DFT results

| Compound | System | Theory | Remark | ¹⁷O quadrupole coupling constant (C_Q) [MHz] |
|---|---|---|---|---|
| amorphous form of InGaZnO4 | O atom (bonded to 1 Ga and 2 Zn; 3.21 Å from the defect) at interstitial H (charge -1; as a hydroxyl; nearest metals Zn at 2.3 Å, Zn at 2.5 Å, Zn at 2.6 Å, In at 2.7 Å and Ga at 3.3 Å) | HSE06 on r2SCAN geometries | such values missed their lab check; a learned potential made the glass; it may ionize in a larger cell; metals trap two of the electrons, and in HSE06 such forms are almost never as stable as charge +1 | 4.82 |